{"formula": "LiAsSe2", "sg": "C2/m", "xc": "DFT-PBEsol", "remark": "without LO-TO splitting", "ω_max(Γ) [cm⁻¹]": 263}
{"formula": "MnFe₂", "sg": "Fmmm, No. 69", "xc": "PET-OMat-S (machine-learned potential)", "remark": "without LO-TO splitting", "ω_max(Γ) [cm⁻¹]": 278}
{"formula": "PdNi", "sg": "P6̄m2, No. 187", "xc": "MACE-MPA-0 (machine-learned potential)", "remark": "without LO-TO splitting", "ω_max(Γ) [cm⁻¹]": 248}
{"formula": "CoCuAl₂", "sg": "P4/mmm, No. 123", "xc": "PET-OMat-S (machine-learned potential)", "remark": "without LO-TO splitting", "ω_max(Γ) [cm⁻¹]": 354}
{"formula": "Ni₂GeSi", "sg": "Pmn2₁, No. 31", "xc": "MACE-MPA-0 (machine-learned potential)", "remark": "without LO-TO splitting", "ω_max(Γ) [cm⁻¹]": 355}
{"formula": "BiSbSeTe₂", "sg": "R3m, No. 160", "xc": "PET-OMAD-S+D3(BJ) (machine-learned potential)", "remark": "without LO-TO splitting", "ω_max(Γ) [cm⁻¹]": 170}
{"formula": "In₅P₂As₃", "sg": "R3m, No. 160", "xc": "PET-MAD-S 1.6+D3(BJ) (machine-learned potential)", "remark": "without LO-TO splitting", "ω_max(Γ) [cm⁻¹]": 328}
{"formula": "Hf₄CN", "sg": "Cmmm, No. 65", "xc": "DFT-PBEsol", "remark": "without LO-TO splitting", "ω_max(Γ) [cm⁻¹]": 640}
{"formula": "VWSi₄", "sg": "Cmmm, No. 65", "xc": "PET-OMAD-S (machine-learned potential)", "remark": "without LO-TO splitting", "ω_max(Γ) [cm⁻¹]": 422}
{"formula": "BiSbSTe₂", "sg": "Cm, No. 8", "xc": "DFT-PBEsol", "remark": "without LO-TO splitting", "ω_max(Γ) [cm⁻¹]": 213}
{"formula": "PdAuCuSn₂", "sg": "P3m1, No. 156", "xc": "DFT-PBEsol", "remark": "without LO-TO splitting", "ω_max(Γ) [cm⁻¹]": 206}
{"formula": "NaLaAg2Zn2", "sg": "Cm", "xc": "PET-OMAD-S (machine-learned potential)", "remark": "without LO-TO splitting", "ω_max(Γ) [cm⁻¹]": 173}
{"formula": "Co6Pd", "sg": "C2/m", "xc": "PET-OMat-S (machine-learned potential)", "remark": "without LO-TO splitting", "ω_max(Γ) [cm⁻¹]": 240}
{"formula": "HfZrTi4N6", "sg": "C2/m", "xc": "MACE-MPA-0 (machine-learned potential)", "remark": "without LO-TO splitting", "ω_max(Γ) [cm⁻¹]": 561}
{"formula": "MnNiZn2", "sg": "P4/mmm", "xc": "PET-OMat-S (machine-learned potential)", "remark": "without LO-TO splitting", "ω_max(Γ) [cm⁻¹]": 247}
{"formula": "half-Heusler TiNiSi", "xc": "DFT-PBEsol", "remark": "without LO-TO splitting", "ω_max(Γ) [cm⁻¹]": 344}